Computed values

When an In atom (bonded to 5 O; 3.55 Å from the defect) at an O vacancy (charge +2; the missing O was bonded to 1 In and 2 Zn; nearest metals Zn at 2.0 Å, Zn at 2.1 Å, In at 2.3 Å, Zn at 3.2 Å and In at 3.6 Å) in amorphous In-Zn oxide (In:Zn = 5:1) is calculated with HSE06 on r2SCAN geometries (remark: such values missed their lab check, which had only other elements; a learned potential made the glass), the C_Q(¹¹⁵In) is -240 MHz.
We ran r²SCAN on an In atom (bonded to 5 O and 1 H; to 5 O without the defect; 2.04 Å from the defect) at interstitial H (charge -1; as H on metal; nearest metals Ga at 1.6 Å, In at 2.0 Å, Ga at 2.7 Å, In at 2.7 Å and Ga at 3.3 Å) in amorphous InGaO_x (In/Ga = 1/1) (remark: such values missed their lab check, which had only other elements; a learned potential made the glass; usually not the lowest form at this charge) and found that its C_Q(¹¹⁵In) is 184 MHz and its EFG asymmetry parameter η is 0.67.
When an In atom (bonded to 6 O; 3.75 Å from the defect) at an O vacancy holding one H (charge -1; as H on metal; the missing O was bonded to 1 In and 3 Zn; nearest metals Zn at 1.7 Å, Zn at 1.9 Å, In at 2.1 Å, Zn at 2.6 Å and Zn at 2.9 Å) in amorphous InZnO_x (In/Zn = 1/5) is calculated with LAK on r2SCAN geometries (remark: such values missed their lab check, which had only other elements; a learned potential made the glass; it may ionize in a larger cell; metals trap two of the electrons, and in HSE06 such forms are almost never as stable as charge +1), the C_Q(¹¹⁵In) is -179 MHz.
We ran HSE06 on r2SCAN geometries on an In atom (bonded to 4 O; to 5 O without the defect; 2.32 Å from the defect) at an O vacancy (charge 0; the missing O was bonded to 4 In; nearest metals In at 1.8 Å, In at 1.9 Å, In at 2.3 Å, In at 2.8 Å and Zn at 3.8 Å) in amorphous mixed oxide of indium, gallium and zinc in the atomic proportions 3:1:1 (remark: such values missed their lab check, which had only other elements; a learned potential made the glass; the structure isn't a minimum in HSE06; includes a lasting rearrangement of the glass) and found that its C_Q(¹¹⁵In) is -323 MHz.
When an In atom (with a share of the trapped electrons; neighbours O at 2.12, 2.14, 2.20, 2.24 and 2.36 Å; nearest metal Ga at 3.08 Å; 2.83 Å from the defect) at interstitial H (charge -1; as a hydroxyl; nearest metals In at 2.5 Å, Ga at 2.7 Å, In at 2.8 Å, In at 2.8 Å and Ga at 2.9 Å) in amorphous InGaO_x (In/Ga = 2/1) is calculated with r²SCAN (remark: such values missed their lab check, which had only other elements; a learned potential made the glass; it may ionize in a larger cell; metals trap two of the electrons, and in HSE06 such forms are almost never as stable as charge +1; includes a lasting rearrangement of the glass), the C_Q(¹¹⁵In) is 220 MHz and the EFG asymmetry parameter η is 0.75.
We ran r²SCAN on an In atom (bonded to 4 O and 1 H; to 5 O without the defect; 1.89 Å from the defect) at two interstitial H from a split H2 (charge 0; as one H on metal and a hydroxyl; the metals nearest to either H are Zn at 1.9 Å, In at 1.9 Å, Ga at 2.4 Å, In at 2.5 Å and Zn at 3.2 Å) in amorphous InGaZnO4 of low density (4.75 g/cm³) (remark: such values missed their lab check, which had only other elements; a learned potential made the glass) and found that its C_Q(¹¹⁵In) is 49 MHz and its EFG asymmetry parameter η is 0.60.
We ran LAK on r2SCAN geometries on an In atom (with a share of the trapped electrons; neighbours O at 2.16, 2.17, 2.24 and 2.31 Å; nearest metal Ga at 2.94 Å; 1.8 Å from the defect) at an O vacancy holding one H (charge -1; as H on metal; the missing O was bonded to 1 In and 2 Ga; nearest metals In at 1.8 Å, Ga at 1.8 Å, Ga at 2.4 Å, Ga at 3.2 Å and Ga at 3.3 Å) in amorphous In-Ga-Zn oxide (In:Ga:Zn = 1:4:1) (remark: such values missed their lab check, which had only other elements; a learned potential made the glass; metals trap two of the electrons, and in HSE06 such forms are almost never as stable as charge +1; the sign means little, as η is near 1) and found that its C_Q(¹¹⁵In) is -102 MHz and its EFG asymmetry parameter η is 0.91.
When an In atom (bonded to 6 O at 2.09 to 2.36 Å) in amorphous InZnO_x (In/Zn = 2/1) (defect-free, melt-quenched sample 5) is calculated with HSE06 on r2SCAN geometries (remark: such values missed their lab check, which had only other elements; a learned potential made the glass), the C_Q(¹¹⁵In) is 211 MHz.
We ran HSE06 on r2SCAN geometries on an In atom (bonded to 5 O; 2.96 Å from the defect) at an O vacancy with one H 3.7 Å away (charge +1; as H on metal; the missing O was bonded to 3 In and 2 Zn; the metals nearest to the vacant site are Zn at 2.2 Å, In at 2.2 Å, In at 2.3 Å, In at 2.5 Å and Zn at 2.5 Å) in amorphous mixed oxide of indium, gallium and zinc in the atomic proportions 2:1:3 (remark: such values missed their lab check, which had only other elements; a learned potential made the glass) and found that its C_Q(¹¹⁵In) is 156 MHz.
When an In atom (bonded to 5 O at 2.03 to 2.26 Å) in amorphous mixed oxide of indium, gallium and zinc in the atomic proportions 3:2:1 (defect-free, melt-quenched sample 4) is calculated with r²SCAN (remark: such values missed their lab check, which had only other elements; a learned potential made the glass), the C_Q(¹¹⁵In) is 209 MHz and the EFG asymmetry parameter η is 0.73.
When an In atom (bonded to 4 O; to 5 O without the defect; 2.59 Å from the defect) at interstitial H (charge -1; as a hydroxyl; nearest metals In at 2.6 Å, In at 2.7 Å, Ga at 2.7 Å, In at 2.8 Å and In at 3.0 Å) in amorphous mixed oxide of indium, gallium and zinc in the atomic proportions 2:1:2 is calculated with LAK on r2SCAN geometries (remark: such values missed their lab check, which had only other elements; a learned potential made the glass; it may ionize in a larger cell; metals trap two of the electrons, and in HSE06 such forms are almost never as stable as charge +1; includes a lasting rearrangement of the glass; the sign means little, as η is near 1), the C_Q(¹¹⁵In) is -159 MHz.
We ran LAK on r2SCAN geometries on an In atom (bonded to 6 O; to 7 O without the defect; 2.44 Å from the defect) at an O vacancy holding one H (charge +1; as H on metal; the missing O was bonded to 4 In; nearest metals In at 2.0 Å, In at 2.2 Å, In at 2.4 Å, In at 2.6 Å and In at 3.3 Å) in amorphous InGaO_x (In/Ga = 3/1) (remark: such values missed their lab check, which had only other elements; a learned potential made the glass) and found that its C_Q(¹¹⁵In) is -202 MHz.
When an In atom (bonded to 5 O; 3.80 Å from the defect) at an O vacancy holding two H (charge 0; as two H on metals; the missing O was bonded to 2 Ga and 1 Zn; nearest metals Zn at 1.7 Å, Ga at 1.9 Å, Ga at 2.1 Å, Ga at 3.1 Å and Zn at 3.3 Å) in amorphous In-Ga-Zn oxide (In:Ga:Zn = 1:2:1) is calculated with r²SCAN (remark: such values missed their lab check, which had only other elements; a learned potential made the glass), the C_Q(¹¹⁵In) is 115 MHz and the EFG asymmetry parameter η is 0.62.
When an In atom (bonded to 5 O and 1 H; to 5 O without the defect; 2.08 Å from the defect) at interstitial H (charge -1; as H on metal; nearest metals In at 2.0 Å, In at 2.1 Å, In at 2.4 Å, In at 2.8 Å and In at 3.3 Å) in a-In2O3 is calculated with r²SCAN (remark: such values missed their lab check, which had only other elements; a learned potential made the glass; usually not the lowest form at this charge), the C_Q(¹¹⁵In) is -147 MHz and the EFG asymmetry parameter η is 0.60.
When an In atom (bonded to 5 O; 2.93 Å from the defect) at an O vacancy (charge 0; the missing O was bonded to 1 In and 3 Zn; nearest metals Zn at 1.5 Å, Zn at 1.7 Å, Zn at 1.8 Å, In at 2.8 Å and In at 2.9 Å) in amorphous InZnO_x (In/Zn = 1/2) is calculated with r²SCAN (remark: such values missed their lab check, which had only other elements; a learned potential made the glass), the C_Q(¹¹⁵In) is 141 MHz and the EFG asymmetry parameter η is 0.20.
When an In atom (bonded to 5 O; 3.71 Å from the defect) at an O vacancy (charge +2; the missing O was bonded to 1 In and 3 Zn; nearest metals Zn at 2.2 Å, Zn at 2.2 Å, In at 2.6 Å, Zn at 2.6 Å and Zn at 3.5 Å) in amorphous InZnO_x (In/Zn = 1/3) is calculated with HSE06 on r2SCAN geometries (remark: such values missed their lab check, which had only other elements; a learned potential made the glass), the C_Q(¹¹⁵In) is 172 MHz.
We ran LAK on r2SCAN geometries on an In atom (bonded to 4 O; 2.68 Å from the defect) at an O vacancy holding two H (charge 0; as two H on metals; the missing O was bonded to 3 In and 1 Zn; nearest metals Zn at 1.9 Å, In at 2.1 Å, In at 2.2 Å, In at 2.8 Å and In at 3.0 Å) in amorphous InZnO_x (In/Zn = 1/1) (remark: such values missed their lab check, which had only other elements; a learned potential made the glass) and found that its C_Q(¹¹⁵In) is 211 MHz.
We ran r²SCAN on an In atom (bonded to 4 O at 2.03 to 2.20 Å) in amorphous In-Ga-Zn oxide (In:Ga:Zn = 4:1:1) (defect-free, quenched sample 6) (remark: such values missed their lab check, which had only other elements; a learned potential made the glass; the sign means little, as η is near 1) and found that its C_Q(¹¹⁵In) is -301 MHz and its EFG asymmetry parameter η is 0.99.
When an In atom (bonded to 6 O; 3.86 Å from the defect) at an O vacancy holding one H (charge -1; as H on metal; the missing O was bonded to 1 In, 1 Ga and 1 Zn; nearest metals Ga at 1.8 Å, Zn at 2.5 Å, In at 2.6 Å, Zn at 3.0 Å and In at 3.5 Å) in amorphous mixed oxide of indium, gallium and zinc in the atomic proportions 4:2:3 is calculated with HSE06 on r2SCAN geometries (remark: such values missed their lab check, which had only other elements; a learned potential made the glass; it may ionize in a larger cell; metals trap two of the electrons, and in HSE06 such forms are almost never as stable as charge +1), the C_Q(¹¹⁵In) is 130 MHz.
We ran LAK on r2SCAN geometries on an In atom (bonded to 6 O; 2.77 Å from the defect) at interstitial H (charge -1; as a hydroxyl; nearest metals In at 2.6 Å, Ga at 2.7 Å, In at 2.8 Å, Ga at 2.8 Å and In at 2.8 Å) in amorphous In-Ga-Zn oxide (In:Ga:Zn = 2:2:1) (remark: such values missed their lab check, which had only other elements; a learned potential made the glass; metals trap two of the electrons, and in HSE06 such forms are almost never as stable as charge +1; includes a lasting rearrangement of the glass) and found that its C_Q(¹¹⁵In) is -113 MHz.
When an In atom (bonded to 6 O; 2.82 Å from the defect) at interstitial H (charge -1; as a hydroxyl; nearest metals Zn at 2.5 Å, Zn at 2.6 Å, Zn at 2.6 Å, Zn at 2.6 Å and In at 2.7 Å) in amorphous mixed oxide of indium, gallium and zinc in the atomic proportions 1:1:2 is calculated with r²SCAN (remark: such values missed their lab check, which had only other elements; a learned potential made the glass; it may ionize in a larger cell; metals trap two of the electrons, and in HSE06 such forms are almost never as stable as charge +1; includes a lasting rearrangement of the glass), the C_Q(¹¹⁵In) is -275 MHz and the EFG asymmetry parameter η is 0.64.
When an In atom (bonded to 5 O at 2.08 to 2.38 Å) in amorphous In-Ga-Zn oxide (In:Ga:Zn = 5:1:6) (defect-free, quenched sample 6) is calculated with r²SCAN (remark: such values missed their lab check, which had only other elements; a learned potential made the glass), the C_Q(¹¹⁵In) is 296 MHz and the EFG asymmetry parameter η is 0.33.
We ran HSE06 on r2SCAN geometries on an In atom (bonded to 5 O; to 6 O without the defect; 2.43 Å from the defect) at interstitial H (charge +1; as a hydroxyl; nearest metals In at 2.4 Å, In at 2.4 Å, Ga at 2.4 Å, Zn at 2.6 Å and Zn at 3.2 Å) in amorphous mixed oxide of indium, gallium and zinc in the atomic proportions 3:1:2 (remark: such values missed their lab check, which had only other elements; a learned potential made the glass; the sign means little, as η is near 1) and found that its C_Q(¹¹⁵In) is 255 MHz.
We ran r²SCAN on an In atom (bonded to 5 O; 3.73 Å from the defect) at interstitial H (charge -1; as a hydroxyl; nearest metals Ga at 2.5 Å, Ga at 2.6 Å, In at 2.6 Å, Ga at 2.8 Å and In at 2.8 Å) in amorphous InGaO_x (In/Ga = 1/2) (remark: such values missed their lab check, which had only other elements; a learned potential made the glass; metals trap two of the electrons, and in HSE06 such forms are almost never as stable as charge +1; includes a lasting rearrangement of the glass) and found that its C_Q(¹¹⁵In) is 268 MHz and its EFG asymmetry parameter η is 0.58.
We ran HSE06 on r2SCAN geometries on an In atom (bonded to 6 O; 3.99 Å from the defect) at an O vacancy (charge 0; the missing O was bonded to 1 In, 2 Ga and 1 Zn; nearest metals In at 1.6 Å, Ga at 1.7 Å, Ga at 2.3 Å, Zn at 2.8 Å and Ga at 3.4 Å) in amorphous mixed oxide of indium, gallium and zinc in the atomic proportions 2:3:1 (remark: such values missed their lab check, which had only other elements; a learned potential made the glass; the sign means little, as η is near 1) and found that its C_Q(¹¹⁵In) is 257 MHz.
When an In atom (bonded to 6 O; 3.93 Å from the defect) at an O vacancy (charge +2; the missing O was bonded to 2 In and 1 Ga; nearest metals In at 2.0 Å, In at 2.3 Å, Ga at 2.5 Å, In at 3.1 Å and In at 3.4 Å) in amorphous In-Ga-Zn oxide (In:Ga:Zn = 2:1:1) is calculated with HSE06 on r2SCAN geometries (remark: such values missed their lab check, which had only other elements; a learned potential made the glass; includes a lasting rearrangement of the glass), the C_Q(¹¹⁵In) is -166 MHz.
We ran r²SCAN on an In atom (with a share of the trapped electrons; neighbours O at 2.06, 2.24 and 2.30 Å; nearest metal In at 2.91 Å; 1.34 Å from the defect) at an O vacancy (charge 0; the missing O was bonded to 2 In and 1 Ga; nearest metals In at 1.3 Å, In at 1.8 Å, Ga at 2.9 Å, Zn at 3.3 Å and Zn at 3.5 Å) in amorphous mixed oxide of indium, gallium and zinc in the atomic proportions 1:3:2 (remark: such values missed their lab check, which had only other elements; a learned potential made the glass) and found that its C_Q(¹¹⁵In) is -412 MHz and its EFG asymmetry parameter η is 0.29.